Mg2Ge2As3P (C2) / HSE / enthalpy of formation -0.35 eV/atom
V₃LiO₈ (P2₁/m, #11) / r2SCAN+rVV10 / enthalpy of formation -2.54 eV/atom